MgAgInTe3 (space group Cm), fixed MgAgGaTe3 cell
functional: DFT-HSE06
lowest optical phonon at the zone centre (negative if imaginary): 24.42 cm⁻¹

Cu2Ga2STe3 (space group C2), +2% biaxial strain in the (001) plane
functional: DFT-r2SCAN
lowest optical phonon at the zone centre (negative if imaginary): 64.41 cm⁻¹

carbon disulfide (CS2) (space group Pa-3)
functional: rVV10
lowest optical phonon at the zone centre (negative if imaginary): 40.68 cm⁻¹

Al2In3Ga3N8 (space group P3m1)
functional: Hartree-Fock
lowest optical phonon at the zone centre (negative if imaginary): 56.12 cm⁻¹

SnGeBi2S5 (space group R3m)
functional: rVV10
remark: doubtful: differences from other cells or methods may come from unequal k-meshes, smearings or other settings
lowest optical phonon at the zone centre (negative if imaginary): 26.81 cm⁻¹

Y2Ag2Te (space group P-6m2), fixed Y2Cu2Te cell
functional: DFT-PBEsol
lowest optical phonon at the zone centre (negative if imaginary): -96.10 cm⁻¹

B2AsN (space group P-4m2), at 4 GPa
functional: DFT-r2SCAN
lowest optical phonon at the zone centre (negative if imaginary): 325.3 cm⁻¹

BaSrPd2Ga2 (space group P-3m1)
functional: MACE-MPA-0 (machine-learned potential)
lowest optical phonon at the zone centre (negative if imaginary): 52.34 cm⁻¹

SrMgZnGa2 (space group I-4m2), under an applied pressure of 4 GPa
functional: HISS
lowest optical phonon at the zone centre (negative if imaginary): 105.3 cm⁻¹

HP-bismuth oxide (space group P31c)
functional: DFT-PBEsol
lowest optical phonon at the zone centre (negative if imaginary): 41.95 cm⁻¹
mean electronic relative permittivity: 7.755
long-wavelength refractive index (mean over directions): 2.785
birefringence (extraordinary less ordinary index): 0.013
measured: Bi2O3 (monoclinic, P21/c): refractive index 2.45 (at 589 nm, only one index listed)

LiMgPtSb (space group F-43m)
functional: DFT-r2SCAN
lowest optical phonon at the zone centre (negative if imaginary): 82.06 cm⁻¹

CdZnGe (space group Cmcm)
functional: DFT-HSE06
remark: doubtful: it relaxed to a cell whose proportions differ from the given one's by over 8%
lowest optical phonon at the zone centre (negative if imaginary): -64.55 cm⁻¹

Pt2PdCu3 (space group P4/mmm)
functional: MACE-MPA-0 (machine-learned potential)
lowest optical phonon at the zone centre (negative if imaginary): 65.69 cm⁻¹

Mg2Cd4TeSSe4 (space group C2/m), biaxial ε_∥ = -1.5%, (001) plane
functional: N12
lowest optical phonon at the zone centre (negative if imaginary): -49.75 cm⁻¹

HfN (space group P-62m)
functional: WC
lowest optical phonon at the zone centre (negative if imaginary): 103.1 cm⁻¹

CaSnAs2O8 (space group C2/m), on the lattice of CaSnP2O8
functional: DFT-r2SCAN
lowest optical phonon at the zone centre (negative if imaginary): -83.18 cm⁻¹

SbSeCl (space group C2/m), under biaxial strain of +3% in the (100) plane, other dimensions fixed
functional: HSE06+D3
lowest optical phonon at the zone centre (negative if imaginary): -74.81 cm⁻¹

2H-barium nickelate (space group P6_3/mmc), [0001] axis strained uniaxially by -2%
functional: DFT-r2SCAN
lowest optical phonon at the zone centre (negative if imaginary): 52.50 cm⁻¹

Sc2Ni2Ge (space group Immm), under biaxial strain of +3% in the (010) plane, other dimensions fixed
functional: DFT-HSE06
lowest optical phonon at the zone centre (negative if imaginary): 114.1 cm⁻¹

AgAl7 (space group P-1)
functional: DFT-PBEsol
lowest optical phonon at the zone centre (negative if imaginary): 85.22 cm⁻¹
electron-phonon coupling constant λ: 0.485
electrons' mean free path at 300 K: 12.08 nm

SrLa2AlO (space group P4/mmm)
functional: DFT-HSE06
lowest optical phonon at the zone centre (negative if imaginary): 80.28 cm⁻¹

Ga5P4As (space group I-4m2)
functional: DFT-PBEsol
lowest optical phonon at the zone centre (negative if imaginary): 68.22 cm⁻¹
mean electronic relative permittivity: 11.15
mean lattice thermal conductivity at 300 K: 41.09 W/(m K)
lattice thermal conductivity across the c axis at 300 K: 46.74 W/(m K)
mean lattice thermal conductivity at 300 K with a single isotope of each element: 42.75 W/(m K)
long-wavelength refractive index (mean over directions): 3.340

Ba2CaPbSe4 (space group P2/m)
functional: DFT-r2SCAN
lowest optical phonon at the zone centre (negative if imaginary): 42.00 cm⁻¹
mean electronic relative permittivity: 6.148
long-wavelength refractive index (mean over directions): 2.479

B20 RuGe, +1% strain along [110], no Poisson relaxation
functional: DFT-PBEsol
lowest optical phonon at the zone centre (negative if imaginary): 116.1 cm⁻¹